First-principles data

When tetragonal Ta5RhPt4 [#123] is calculated with TM, the density of electronic states g(E) within roughly 0.4 eV on either side of the Fermi level is 0.635 states/eV per atom.
We ran DFT (PBEsol) on neutral antisite vanadium on the palladium sublattice (site 5 of 5) in tetragonal VPd14Ga [#123] (32 atoms per supercell) and found that its density of electronic states g(E) within roughly 0.4 eV on either side of the Fermi level is 0.990 states/eV per atom.
We ran r2SCAN meta-GGA on a neutral scandium vacancy (V_Sc) (3-fold site) in hexagonal Sc3P2Bi [#194] (36 atoms per supercell) and found that its density of electronic states g(E) within roughly 0.4 eV on either side of the Fermi level is 0.321 states/eV per atom.
When LaYSeS [R3m] is calculated with MS-PBEl, the density of electronic states g(E) within roughly 0.4 eV on either side of the Fermi level is 0.436 states/eV per atom.
We ran DFT (PBEsol) on a neutral Au vacancy in Ba4Rh2AuZn [P-6m2] (32-atom cell) and found that its density of electronic states g(E) within roughly 0.4 eV on either side of the Fermi level is 0.741 states/eV per atom.
When hexagonal LaZnSi [#187] is calculated with r2SCAN+SOC, the density of electronic states g(E) within roughly 0.4 eV on either side of the Fermi level is 0.595 states/eV per atom.
We ran DFT-LDA on Sn substituting for Ge in Pt4GeSi [P4/mmm] (1 in 4) and found that its density of electronic states g(E) within roughly 0.4 eV on either side of the Fermi level is 0.280 states/eV per atom.
We ran DFT (PBEsol) on a neutral magnesium interstitial (Mg_i) in rhombohedral Mg5Al9 [#166] (56 atoms per supercell) and found that its density of electronic states g(E) within roughly 0.4 eV on either side of the Fermi level is 0.400 states/eV per atom.
When an arsenic-for-silicon substitution (As_Si) in MnP-type palladium monosilicide (1-in-16 replacement) is calculated with DFT (PBEsol), the density of electronic states g(E) within roughly 0.4 eV on either side of the Fermi level is 0.292 states/eV per atom.
We ran HSE06 hybrid DFT on rhombohedral Pd3Se8 [#148] and found that its density of electronic states g(E) within roughly 0.4 eV on either side of the Fermi level is 0.443 states/eV per atom.
When tetragonal YTi2Rh2 [#139] is calculated with optB88-vdW, the density of electronic states g(E) within roughly 0.4 eV on either side of the Fermi level is 0.916 states/eV per atom.
We ran HSE06 hybrid DFT on Cd substituting for W in hP12-WB2 [P63/mmc] (1 in 16) and found that its density of electronic states g(E) within roughly 0.4 eV on either side of the Fermi level is 0.215 states/eV per atom.
When monoclinic NbVC [#12] is calculated with r2SCAN meta-GGA, the density of electronic states g(E) within roughly 0.4 eV on either side of the Fermi level is 0.529 states/eV per atom.
When a neutral C interstitial in TaNbC2 [P-6m2] (32-atom cell) is calculated with HSE06 hybrid DFT, the density of electronic states g(E) within roughly 0.4 eV on either side of the Fermi level is 0.282 states/eV per atom.
When RhPd3Te6 [R3] is calculated with HSE06 hybrid DFT (remark: doubtful), the density of electronic states g(E) within roughly 0.4 eV on either side of the Fermi level is 0.404 states/eV per atom.
We ran HSE06 hybrid DFT on the neutral nitrogen interstitial (N_i) in monoclinic Sr10Si10O [#12] (42 atoms per supercell) and found that its density of electronic states g(E) within roughly 0.4 eV on either side of the Fermi level is 0.183 states/eV per atom.